First-principles data

CoSi2 [No. 225], fluorite-type structure, in tension along [211], other stresses relaxed | r2SCAN (remark: past the first instability in r2SCAN) | bond length d of the most stretched Si–Si pair at a tensile strain of 10% 3.066 Å | bond length d of the most stretched Si–Si pair at a tensile strain of 11.2% 3.123 Å | bond length d of the most stretched Si–Si pair at a tensile strain of 11.9% 3.142 Å | bond length d of the most stretched Si–Si pair at a tensile strain of 12.5% 3.159 Å | bond length d of the most stretched Si–Si pair at a tensile strain of 13.8% 3.205 Å | bond length d of the most stretched Si–Si pair at a tensile strain of 15% 3.237 Å
MoSi2 [P6222], C40 structure, in tension along [2-1-10], other stresses relaxed | r2SCAN (remark: treated as a metal, though r2SCAN gives it a small gap) | bond length d of the most stretched Si–Si pair at a tensile strain of 0% 2.670 Å | bond length d of the most stretched Si–Si pair at a tensile strain of 1% 2.690 Å | bond length d of the most stretched Si–Si pair at a tensile strain of 2.5% 2.723 Å | bond length d of the most stretched Si–Si pair at a tensile strain of 5% 2.779 Å | bond length d of the most stretched Si–Si pair at a tensile strain of 7.5% 2.836 Å | bond length d of the most stretched Si–Si pair at a tensile strain of 10% 2.896 Å